Computed values

We ran r2SCAN+rVV10 on a C atom (in C5O5W; bonded to O and W; one of 3 alike) of the adsorbed product of the step W(CO)6 → W(CO)5* + CO* on bare W(110) (coverage 0.88 per nm²) (remark: the product may have lower forms) and found that its length of the C–O bond is 1.14 Å, its length of the C–W bond is 2.03 Å and its height h above the top non-H atom of the adsorbate-free slab is 3.8 Å.
When a C atom (in CO; bonded to O, and to 3 Rh of the surface) of reacted Co(CO)3(NO) (split into C2CoNO3 (on Rh) and CO (on Rh)) on bare Rh(111) surface (coverage 1.01 per nm²) is calculated with r2SCAN+rVV10 (remark: other products may be lower), the length of the C–O bond is 1.18 Å, the min. C-Rh bond length (to surface) is 2.06 Å, the longest C–Rh bond length to the surface is 2.07 Å and the height h above the top non-H atom of the adsorbate-free slab is 1.4 Å.
When a C atom (bonded to O and W; one of 4 alike) of intact adsorbed W(CO)6 on bare Cu(111) surface (coverage 1.14 per nm²) is calculated with r2SCAN+rVV10 (remark: at best metastable, as a reacted form is lower), the length of the C–O bond is 1.14 Å, the length of the C–W bond is 2.06 Å and the height h above the top non-H atom of the adsorbate-free slab is 2.9 Å.
We ran r2SCAN+rVV10 on a C atom (in C8H10O2Ru; bonded to O and Ru, and to 3 Mo of the surface; one of 2 alike) of reacted tricarbonyl(2,3-dimethylbutadiene)ruthenium (split into C8H10O2Ru (on Mo) and CO (on Mo)) on bare Mo(110) surface (coverage 0.89 per nm²) (remark: other products may be lower) and found that its length of the C–O bond is 1.35 Å, its length of the C–Ru bond is 2.06 Å, its min. C-Mo bond length (to surface) is 2.11 Å, its longest C–Mo bond length to the surface is 2.30 Å and its height h above the top non-H atom of the adsorbate-free slab is 1.4 Å.
When interstitial C in α-Al2O3 [R-3c] (charge 0, C1 symmetry) is calculated with PBEsol at r2SCAN's lattice, the carbon–oxygen bond distance in the defect center is 1.316 Å.
When a C atom (in a molecule with no bond to the surface; bonded to O and 2 C) of intact adsorbed acetone on amorphous SiO2 with 4.1 OH per nm² (coverage 0.69 per nm²) is calculated with r2SCAN+rVV10 (remark: one small patch, and a learned potential made the glass; the surface is metastable, as it has a lower form; at best metastable, as a reacted form is lower), the length of the C–O bond is 1.23 Å, the r(C-C) is 1.49 Å and the height h above the top non-H atom of the adsorbate-free slab is -0.4 Å.
We ran HSE06 at r2SCAN's lattice on C on O's site next to Lu on Hf's site in monoclinic HfO2 [P21/c] (charge +2, at a 3-fold site of O, C1 symmetry) and found that its defect bond length d_C-O (shortest) is 1.363 Å.
We ran r2SCAN+rVV10 on a C atom (in C3H6O; bonded to O and 2 C, and to Si of the surface) of reacted acetone (inserted into a surface Si-Si bond) on Si(100)-(2×1), with one Cl on each dimer atom (coverage 0.85 per nm²) (remark: other products may be lower) and found that its length of the C–O bond is 1.45 Å, its lower end of the C–C bond-length range is 1.51 Å, its longest C-C bond distance is 1.52 Å, its adsorbate–surface C–Si bond length is 1.90 Å and its height h above the top non-H atom of the adsorbate-free slab is -0.3 Å.